First-principles data

Q: What does r²SCAN give for a Bi-vacancy complex in germanium-I (most stable geometry for each charge state)?
A: The P_min (q = 0), lowest principal value of the elastic dipole tensor Pij (P > 0 for expansion) is -5.4 eV, the P2 (q = 0), elastic dipole tensor eigenvalue with P1 ≤ P2 ≤ P3 (positive for expansion) is -0.1 eV and the largest eigenvalue of the defect force-dipole tensor at charge 0 (positive when the defect expands the lattice) is 0.1 eV.

Task: estimate the r²SCAN result for a N-on-O substitution adjacent to an O vacancy in C-type yttrium oxide (in the lowest-energy configuration along its migration path) (remark: a rival form or path lies close; not checked against measurements).
Answer: P_min (q = -1, EF at VBM), lowest principal value of the elastic dipole tensor Pij (P > 0 for expansion) 3.1 eV, intermediate principal double-force moment of the defect (elastic dipole, positive = expansive), charge -1, Fermi level at the top of the valence band 4.5 eV and maximum eigenvalue of the elastic dipole tensor Pij for q = -1 and EF = E_VBM (positive = expansive) 7.3 eV

Task: estimate the DD-r2SCAN result for a C-on-O substitution adjacent to a Sr-on-Hf substitution in HZO (Pc, No. 7) (ordered alloy, lowest-energy configuration for each charge state) (remark: not checked against measurements).
Answer: P_min (q = -2, EF at VBM), lowest principal value of the elastic dipole tensor Pij (P > 0 for expansion) 17.5 eV, intermediate principal double-force moment of the defect (elastic dipole, positive = expansive), charge -2, Fermi level at the top of the valence band 23.8 eV and maximum eigenvalue of the elastic dipole tensor Pij for q = -2 and EF = E_VBM (positive = expansive) 36.1 eV

Q: What does r²SCAN give for a S-on-As substitution adjacent to a H interstitial in zinc blende gallium arsenide (F-43m, No. 216) (most stable geometry for each charge state)?
A: The P_min (q = 0), lowest principal value of the elastic dipole tensor Pij (P > 0 for expansion) is 0.4 eV, the P2 (q = 0), elastic dipole tensor eigenvalue with P1 ≤ P2 ≤ P3 (positive for expansion) is 0.4 eV and the largest eigenvalue of the defect force-dipole tensor at charge 0 (positive when the defect expands the lattice) is 3.7 eV.